Calculated properties

Within BEEF-vdW + harmonic transition-state theory on rescaled rev-vdW-DF2 geometries and vibrations, outward diffusion of H at the Rh(100) surface (the most weakly bound atom of an adsorbed layer of 15.5 H atoms/nm² (9 per cell), with the others left on the surface, from its most stable site 2.15 to 4.3 Å deep to that up to 2.15 Å deep, no tunneling) (remark: not checked against measurements) is found to have a log10 of the rate coefficient in 1/s at 200 °C of 7.5, a log10 of the rate coefficient in 1/s at 300 °C of 8.4 and a log10 of the rate coefficient in 1/s at 400 °C of 9.1.